Calculated properties

## α-cristobalite SiO2(101) with 4.9 single silanols per nm², etch step (*CH2)Si(CH3)3 + HF(g) → *CH3 + SiF(CH3)3(g) (HF breaking the last Si-C back bond), 1.63 nm² cell
r²SCAN+rVV10 results
vacuum-referenced highest occupied eigenvalue of the slab prior to the step: -7.14 eV
vacuum-referenced lowest unoccupied eigenvalue of the slab prior to the step: -1.37 eV
change in surface-normal dipole per cell at the TS vs. the pre-reaction surface (outward positive): 0.38 e Å